DFT results

When Se substituting for P (site 2 of 4) in GaAl5As2P4 in Cm (1 in 12) is calculated with revPBE, the electronic density of states near the Fermi level (within about 0.4 eV) is 0.190 states/eV per atom.
We ran GGA-PBEsol on CoNiSi2 in Pmn21 (under -1.5% of biaxial strain in the (100) plane (on the ordered crystal's own axes)) and found that its electronic density of states near the Fermi level (within about 0.4 eV) is 0.320 states/eV per atom.
We ran GGA-PBE on a substitutional phosphorus impurity at the silicon site (P_Si) (next to 2 C) in Si2CGe in Pmm2 (1 in 16) and found that its electronic density of states near the Fermi level (within about 0.4 eV) is 0.137 states/eV per atom.
When In substituting for Si in FeB-type TiSi in Pnma (1 in 16) is calculated with GGA-PBE, the electronic density of states near the Fermi level (within about 0.4 eV) is 0.456 states/eV per atom.
When a neutral hafnium vacancy (V_Hf) (site 2 of 2) in Hf2ZrW3N6 in P-6 (36-atom cell) is calculated with GGA-PBEsol, the electronic density of states near the Fermi level (within about 0.4 eV) is 0.247 states/eV per atom.
When Nb3S4 in P63/m is calculated with r²SCAN, the electronic density of states near the Fermi level (within about 0.4 eV) is 0.415 states/eV per atom.
When LiIn in Pm-3m is calculated with GGA-PBEsol, the electronic density of states near the Fermi level (within about 0.4 eV) is 0.306 states/eV per atom.
When a substitutional magnesium impurity at the silicon site (Mg_Si) (site 3 of 5) in Sn3Si5 in P3m1 (1 in 20) is calculated with LDA, the electronic density of states near the Fermi level (within about 0.4 eV) is 0.137 states/eV per atom.
We ran r2SCAN+rVV10 on Sn substituting for Ti (site 2 of 2) in ZrTi4N5 in C2/m (1 in 12) and found that its electronic density of states near the Fermi level (within about 0.4 eV) is 0.386 states/eV per atom.
When an ultrathin sheet of Sn2GeTe3Se3 is calculated with PBE+D3(BJ), the electronic density of states near the Fermi level (within about 0.4 eV) is 0.390 states/eV per atom.
We ran r²SCAN on a neutral lanthanum-on-copper antisite (La_Cu) in LaCu2Ge2 in I4/mmm (25-atom cell) and found that its electronic density of states near the Fermi level (within about 0.4 eV) is 0.276 states/eV per atom.
We ran rev-vdW-DF2 on Sn2S3Te in P3m1 and found that its electronic density of states near the Fermi level (within about 0.4 eV) is 0.294 states/eV per atom.